r2SCAN gives YAu6In (space group Pmm2) a bare conduction-electron plasma energy Ep of 5.22 eV, a smallest principal value of unscreened ħω_p of 5.00 eV, a −ε1/ε2 at 633 nm of 0.71, a solar absorptance of an opaque sample of 32 %, a T_vis of a 10 nm film of 28 % and an energy width ΔE of the hyperbolic window of 0.00 eV.
r2SCAN gives BaAl4O7 (space group Pnma) an elastic constant C44 of 37.6 GPa, an elastic constant C55 of 56.0 GPa and an elastic constant C66 of 39.9 GPa.